Within r2SCAN+rVV10, surface-hydroxylated m-HfO2(001) having 7.6 bridging hydroxyls (OH) per nm² and then taking up 7.6 HF/nm² (surface area of 1.05 nm² per cell) (remark: a rebuilt layer, which a real surface needn't reach; from a provisional projection) is found to have a mean ICOHP of the intact O–Hf back bonds before modification, for surface O bonded to 1 H of the added atoms of -5.84 eV and a ⟨ICOHP⟩ of intact O–Hf backbonds, after modification, surface O with 1 added H of -3.68 eV.